First-principles data

unsupported 8-cation-layer HfO$_{2}$ (112) slab cleaved from the tetragonal P42/nmc phase, 1 oxygen per 36 Å² of each face exchanged for 2 fluorine apiece, indices for lattice parameters 3.6, 3.6 and 5.2 Å; r2SCAN+rVV10 (remark: not checked against measurements; it may have no barrier to the lower form; only metastable); mean bond length of F bound to 1 cation (at the surface) 1.92 Å; mean Bader charge of F bound to 1 cation (at the surface) -0.70 e; mean bond length of O bound to 3 cations (at the surface) 2.08 Å; mean Bader charge of O bound to 3 cations (at the surface) -1.29 e
freestanding (111)-oriented ZrO$_{2}$ thin film 5 cation layers thick, cut from the ferroelectric orthorhombic Pca2_1 phase, polar axis: c, adsorbed HF: 1 per face, cell area: 46 Å²; r2SCAN+rVV10 (remark: not checked against measurements; it may have no barrier to the lower form; only metastable); mean bond length of F bound to 1 cation (at the polarization's positive face) 2.00 Å; mean Bader charge of F bound to 1 cation (at the polarization's positive face) -0.75 e; mean bond length of O bound to 2 cations (at the polarization's positive face) 2.02 Å; mean Bader charge of O bound to 2 cations (at the polarization's positive face) -1.27 e; mean bond length of O bound to 3 cations (at the polarization's positive face) 2.15 Å; mean Bader charge of O bound to 3 cations (at the polarization's positive face) -1.33 e
slab model of the monoclinic Hf$_{0.5}$Zr$_{0.5}$O$_{2}$ (001) surface (P21/c, free-standing, 4 cation layers), Hf and Zr alternating plane by plane, 2 surface O swapped for 2 F apiece on each side of a cell of area 27 Å²; r2SCAN+rVV10 (remark: not checked against measurements); mean bond length of F bound to 1 cation (at the face with the lower vacuum level) 1.89 Å; mean Bader charge of F bound to 1 cation (at the face with the lower vacuum level) -0.65 e; mean bond length of F bound to 2 cations (at the face with the lower vacuum level) 2.09 Å; mean Bader charge of F bound to 2 cations (at the face with the lower vacuum level) -0.74 e; mean bond length of O bound to 3 cations (at the face with the lower vacuum level) 2.10 Å; mean Bader charge of O bound to 3 cations (at the face with the lower vacuum level) -1.30 e